Y2Pt3Zn (No. 166)
functional: PBEsol
lowest zone-center optical phonon frequency (negative if imaginary): 46.48 cm⁻¹
phonon-limited basal-plane resistivity at 300 K: 36.81 μΩ cm
phonon-limited resistivity along the c axis at 300 K: 15.91 μΩ cm
λ_ep: 0.355
electronic mean free path ℓ at 300 K: 6.283 nm

ZrNb2Mn (Immm)
functional: HSE06
lowest zone-center optical phonon frequency (negative if imaginary): 131.0 cm⁻¹

Zn4SSeTe2 (No. 25)
functional: PET-MAD-S 1.6 (machine-learned potential)
lowest zone-center optical phonon frequency (negative if imaginary): -112.4 cm⁻¹

Pt3Cd (Pm-3m)
functional: r2SCAN
lowest zone-center optical phonon frequency (negative if imaginary): 111.1 cm⁻¹